First-principles data

HSE06+D3(BJ) gives a sheet of TiTe (space group P4/nmm) (3 layers) a calculated electronic band gap of 0.0 eV.
optB86b-vdW gives VZn₇ (space group Fm3̄m) an electronic density of states near the Fermi level (within about 0.4 eV) of 0.450 states/eV per atom.
PBEsol gives a film with its surfaces parallel to the (100) planes of Hf₃Al₂ (about 11 Å thick, with Sn for the outermost Al) a nearest-neighbor distance averaged over all atoms of 2.789 Å, a thickness t measured between outermost atomic centres of 10.28 Å and a nearest-neighbor distance between a substituted site and the rest of the film of 2.855 Å.
MACE-MPA-0 (machine-learned potential) gives V₃Ni₂ (space group I4/mmm) a bulk modulus K of 169 GPa.
r2SCAN predicts that the V₄ZnAlC₂ (112̄0) surface (space group P6̄m2) (4.3 Å film) has a calculated electronic band gap of 0.0 eV.
SevenNet-0 (machine-learned potential) gives CdSn₈ (space group I4/mmm) (remark: doubtful: it relaxed to a cell whose proportions differ from the given one's by over 8%) a highest Γ-point phonon frequency of the simulation cell of 62.44 cm⁻¹.
r²SCAN+D3(BJ)-ATM predicts that NbW₂S₃Te₃ (space group Cm) has an atomic volume of 23 A^3/atom.
HISS predicts that a neutral Zr vacancy (next to 12 Mn and 4 Zr) in Zr3Mn8Ga (space group P3m1) (36-atom cell) has an electronic density of states near the Fermi level (within about 0.4 eV) of 0.383 states/eV per atom, a spin polarisation near the Fermi level of -15.73 % and a largest on-site spin moment of 3.690 μ_B.
r2SCAN gives ScTeSe (space group Cmcm) an a of 4.035 Å, a b lattice parameter of 14.69 Å, a unit cell dimension c of 5.487 Å, a density ρ of 5.138 g cm⁻³, a nearest-neighbor distance averaged over all atoms of 2.782 Å and a min. internuclear distance of 2.712 Å.
N12 gives the (100) surface of Cd2HgS3 (space group Cmc21) (12.4 Å film) (remark: doubtful: it includes the strain energy of another functional's geometry) a surface formation energy of 0.3 J/m2.
optPBE-vdW predicts that a (110) film of TaNbWMo (about 9 Å thick, with Ru for the outermost Mo) has a calculated electronic band gap of 0.0 eV.
RPA@r²SCAN gives FeCo₃N₄ (space group P4̄3m) a ΔH_f of 0.3 eV per atom.